Compound & Space group & System & Theory & Remark & Result & experiment \\
\hline
(10$\bar{1}$4) Os$_{3}$WZr$_{2}$ surface & R$\bar{3}$m & - & r²SCAN & - & E$_{surf}$ 2.81 J/m2 & - \\
CsK$_{2}$Sb (potassium cesium antimonide) & F$\bar{4}$3m & - & HSE06+D3 & - & calculated smallest valence-to-conduction band separation at the same k-point 1.76 eV; calculated electronic band gap E$_{g}$ with SOC included 1.19 eV; density 3.56 g/cm^3; ΔE vs. competing phases 109 meV/atom & CsK2Sb (Fm-3m): band gap 1.0 eV; CsK2Sb (cubic, Fm-3m): band gap 1.0 eV (p-type photocathode) \\
triclinic La12BiMg6Pt4IrO36 & P-1, no. 2 & - & HSEsol & - & atomic volume 12.3 Å3/atom & - \\
In$_{3}$N$_{2}$Na$_{4}$Zr$_{4}$ & P3m1 & - & r2SCAN+rVV10 & - & net magnetic moment μ 0.00 μB per atom & - \\
InSeCl (indium selenochloride) & P2$_{1}$/c & point defect Zn$_\text{In}$ & the study of a defect (r2SCAN+rVV10, against HSE06's band edges) & - & photon energy at the acceptor emission maximum 1.35 eV; formation energy of the defect with the Fermi level at mid-gap, under growth conditions that favour it 0.57 eV & - \\
Cl$_{3}$LiMg & R3c & - & HSE06 & - & calculated band gap 6.81 eV & - \\
(11$\bar{2}$1) Hf$_{2}$TiW$_{3}$ surface & P6$_{3}$/mmc & - & r²SCAN & - & E$_{surf}$ 2.87 J/m2 & - \\
AsGdGe$_{39}$S$_{7}$Se$_{32}$ & P1 & - & r²SCAN & the magnetic order is undecided & largest site-resolved magnetic moment 6.98 Bohr magnetons & - \\
(001) AlCuPt$_{4}$ surface & P2/m & - & r²SCAN & - & E$_{vac}$ − E$_{F}$ 5.09 eV & - \\
(0001) As$_{3}$LaZn$_{3}$ surface & P$\bar{3}$m1 & - & r²SCAN & - & E$_{surf}$ 0.17 J/m2 & - \\
ordered Rb$_{0.5}$Li$_{0.5}$Sn & I4$_{1}$/acd & - & r2SCAN+rVV10 & - & atomic volume 38.4 Å3/atom & - \\
N$_{4}$RbTi$_{3}$ & P2$_{1}$/c & - & r²SCAN & - & atomic volume 16.1 Å3/atom & - \\